crystal, case, functional, remark, "Fermi contact coupling of 139La at the atom carrying the most spin, charge state -1 [MHz]"
a-La2O3/a-HfO2 interface with a nearby oxygen vacancy, "3.5 Å from interface 1 in a-La2O3, coordinated by 4 La", HSE06, one site in one model; this method missed its lab check, 302.4